First-principles data

F-43m ZnTe host with gallium incorporated at 3.12% of the zinc lattice positions (5.6×10²⁰ cm⁻³), periodic doping, neutral charge state, lattice vectors held at pristine r2SCAN+rVV10 values, SOC off by LAK on r2SCAN geometries (remark: not checked against measurements) -> mean energy of the minority-spin Ga s level in the conduction band (above the valence band edge) 2.20 eV, bottom of the minority-spin Ga s level in the conduction band (above the valence band edge) 1.83 eV, top of the minority-spin Ga s level in the conduction band (above the valence band edge) 2.31 eV, filling of the minority-spin Ga s level in the conduction band 0.0 %, share on Ga of the minority-spin Ga s level in the conduction band 31 %